GFN1-xTB (tight binding) gives NbW2MoSe8 (P-6m2) (-3% biaxial strain in the (0001) plane) an average DOS within approximately ±0.4 eV of the Fermi level of 0.308 states/eV per atom, a strain energy per atom of 18.30 meV per atom and an average in-plane stress (tensile positive) of -5.434 GPa.